{"compound": "SnSiGeO6", "space_group": "P1, no. 1", "method": "SevenNet-0 (machine-learned potential)", "transverse speed of sound in a polycrystal [km/s]": 2.292, "elastic Debye temperature [K]": 304.2}
{"compound": "Zn2Hg5CdS4Se4", "space_group": "Amm2, no. 38", "method": "PET-OMAD-S (machine-learned potential)", "transverse speed of sound in a polycrystal [km/s]": 1.563, "elastic Debye temperature [K]": 178.8}
{"compound": "ZnMgAl4O8", "space_group": "F-43m, no. 216", "method": "DFT (PBE)", "transverse speed of sound in a polycrystal [km/s]": 5.015, "elastic Debye temperature [K]": 778.1}
{"compound": "Ga3Li2NaS3Se3", "space_group": "P31m, no. 157", "method": "MACE-MPA-0 (machine-learned potential)", "transverse speed of sound in a polycrystal [km/s]": 2.204, "elastic Debye temperature [K]": 275.0}
{"compound": "NbTaNa2O6", "space_group": "R3, no. 146", "method": "r²SCAN+D3(BJ)", "transverse speed of sound in a polycrystal [km/s]": 2.905, "elastic Debye temperature [K]": 414.4}
{"compound": "Sn4SrBa3O12", "space_group": "Pmm2, no. 25", "method": "rigid-ion Morse (force field)", "remark": "doubtful", "transverse speed of sound in a polycrystal [km/s]": 3.631, "elastic Debye temperature [K]": 499.3}
{"compound": "Sn7Ge", "space_group": "P-43m", "method": "PET-OMAD-S (machine-learned potential)", "transverse speed of sound in a polycrystal [km/s]": 1.808, "elastic Debye temperature [K]": 187.1}
{"compound": "Sn6W2Mo", "space_group": "C222, no. 21", "method": "PET-OMAD-S (machine-learned potential)", "transverse speed of sound in a polycrystal [km/s]": 2.458, "elastic Debye temperature [K]": 305.5}
{"compound": "Cr4MgCaO8", "space_group": "F-43m, no. 216", "method": "MACE-MPA-0 (machine-learned potential)", "remark": "not the ground state", "transverse speed of sound in a polycrystal [km/s]": 3.565, "elastic Debye temperature [K]": 527.2}
{"compound": "SnAlLi2Sr2", "space_group": "P6_3mc, no. 186", "method": "SevenNet-l3i5 (machine-learned potential)", "transverse speed of sound in a polycrystal [km/s]": 2.027, "elastic Debye temperature [K]": 220.3}
{"compound": "YNbO4", "space_group": "P2/c", "method": "DFT (PBEsol)", "transverse speed of sound in a polycrystal [km/s]": 3.513, "elastic Debye temperature [K]": 510.7}
{"compound": "SnMg2GeO6", "space_group": "R3, no. 146", "method": "DFT (PBE)", "transverse speed of sound in a polycrystal [km/s]": 4.056, "elastic Debye temperature [K]": 608.1}
{"compound": "NbTa3P4", "space_group": "C2, no. 5", "method": "DFT (PBE)", "transverse speed of sound in a polycrystal [km/s]": 3.496, "elastic Debye temperature [K]": 459.4}
{"compound": "Hg4TeS3", "space_group": "P-43m, no. 215", "method": "DFT (PBEsol)", "transverse speed of sound in a polycrystal [km/s]": 1.339, "elastic Debye temperature [K]": 148.8}
{"compound": "TaK2RbO8", "space_group": "I-4, no. 82", "method": "DFT (PBEsol)", "transverse speed of sound in a polycrystal [km/s]": 1.892, "elastic Debye temperature [K]": 252.6}
{"compound": "Sc3YIn2Al3N9", "space_group": "P31m", "method": "PET-OMAD-S (machine-learned potential)", "transverse speed of sound in a polycrystal [km/s]": 4.712, "elastic Debye temperature [K]": 703.4}
{"compound": "SiGe7", "space_group": "P-43m, no. 215", "method": "DFT (r2SCAN)", "transverse speed of sound in a polycrystal [km/s]": 3.399, "elastic Debye temperature [K]": 395.8}
{"compound": "Zn8Cd2Te5SSe4", "space_group": "Pm, no. 6", "method": "Stillinger-Weber (force field)", "transverse speed of sound in a polycrystal [km/s]": 2.273, "elastic Debye temperature [K]": 255.1}
{"compound": "Pt9Ga2Sn", "space_group": "P-3m1", "method": "PET-OMat-S (machine-learned potential)", "transverse speed of sound in a polycrystal [km/s]": 1.850, "elastic Debye temperature [K]": 247.3}
{"compound": "SnSiGe2", "space_group": "P-4m2", "method": "DFT (PBE)", "transverse speed of sound in a polycrystal [km/s]": 2.879, "elastic Debye temperature [K]": 321.4}
{"compound": "Sn2SiGeO8", "space_group": "Pmmm, no. 47", "method": "DFT (PBEsol)", "transverse speed of sound in a polycrystal [km/s]": 4.143, "elastic Debye temperature [K]": 628.2}
{"compound": "CuCd3Th8", "space_group": "P422, no. 89", "method": "SevenNet-0 (machine-learned potential)", "transverse speed of sound in a polycrystal [km/s]": 1.042, "elastic Debye temperature [K]": 114.5}
{"compound": "InScGa2O6", "space_group": "R3, no. 146", "method": "DFT (PBEsol)", "transverse speed of sound in a polycrystal [km/s]": 3.621, "elastic Debye temperature [K]": 544.8}
{"compound": "NiCo5Pt2", "space_group": "Immm, no. 71", "method": "EAM (force field)", "transverse speed of sound in a polycrystal [km/s]": 2.099, "elastic Debye temperature [K]": 309.0}